DFT results

LAK on r2SCAN geometries gives an O atom (neighbours Ga at 1.87 Å (which has 3 O), In at 2.12 Å (6 O), In at 2.21 Å (6 O); 3.26 Å from the defect) at an O vacancy holding one H (charge 0; as H on metal; the missing O was bonded to 2 Ga and 1 Zn; nearest metals Zn at 1.8 Å, Ga at 1.9 Å, Ga at 1.9 Å, Zn at 3.2 Å and In at 3.3 Å) in amorphous InGaZnO₄ (a-InGaZnO₄) (remark: not checked against measurements; a learned potential made the glass; it may ionize in a larger cell; this form is never the stable one in HSE06) a contact hyperfine parameter for O-17 of -56.1 MHz, a smallest-magnitude principal component of the oxygen-17 hyperfine interaction of -49.7 MHz, a ¹⁷O hyperfine tensor eigenvalue of second-largest magnitude of -50.0 MHz and a ¹⁷O hyperfine coupling Azz (largest-magnitude principal value) of -68.6 MHz.
HSE06 at r2SCAN's lattice gives a C_O-S_O pair in quartz (silica) in #154 (charge +1, C1 symmetry, local vibrational mode: the only one, in a phonon gap) (remark: its lab check passed, but had no case like this) a harmonic wavenumber of 972 1/cm.
ωB97M-V//r2SCAN+rVV10 gives the reaction Hf* + F* + HCl(g) → HfCl* + HF(g) at a top Hf atom (originally bonded to 5 F and 1 O) on am-HfO₂ with 6.7 F per nm² of surface (1.19 nm² surface cell) (remark: not checked against measurements; one patch of a glass that a learned potential made; the surface is metastable, as it has a lower form) a reaction energy of the ligand uptake step of 0.13 eV.